First-principles data

S substituting for Co at the coincidence interface of Si-terminated CoSi2(111) with bcc Ta(110), 1 solute per 1.22 nm², 5:8 surface unit cell match, twist angle 24.7°, Ta strain 0.5% and -1.5% by r²SCAN (remark: not checked against measurements; an idealized interface, with no sites tried inside the Ta; the conductor would break within itself first) => energy to move a solute from a substitutional site in bulk CoSi2 to the CoSi2 fracture surface (negative if bound) -2.32 eV
B_Si at the CoSi2(111) (Si-terminated)/TaN(0001) (WC-type, Ta-terminated) coincidence interface, 1 solute per 0.86 nm², 7:12 surface unit cell match, twist angle 10.9°, TaN strain -2.2% and -2.2% by r²SCAN (remark: not checked against measurements; an idealized interface, with no sites tried inside the TaN; the conductor would break within itself first) => bulk-to-surface segregation energy (substitutional in CoSi2 to the TaN fracture face, negative when the surface is preferred) -0.07 eV
substitutional Al on the Si site at the Si-terminated CoSi2(111)/β-Si3N4(0001) coincidence interface, 1 solute per 0.49 nm², 4:1 surface unit cell match, twist angle 0°, Si3N4 strain -1.2% and -1.2% by r²SCAN (remark: not checked against measurements; an idealized interface, with no sites tried inside the Si3N4; the fracture surfaces are metastable) => energy to move a solute from a substitutional site in bulk CoSi2 to the CoSi2 fracture surface (negative if bound) -0.05 eV
P substituting for Co at the coincidence interface of Si-terminated CoSi2(111) with two sheets of graphene, one solute atom per 1.10 nm², matched at 3:7 surface cells, rotated by 10.9°, graphene strained by 0.1% and 0.1% by r2SCAN+rVV10 (remark: not checked against measurements; an idealized interface, with no sites tried inside the graphene) => energy to move a solute from a substitutional site in bulk CoSi2 to the CoSi2 fracture surface (negative if bound) -1.37 eV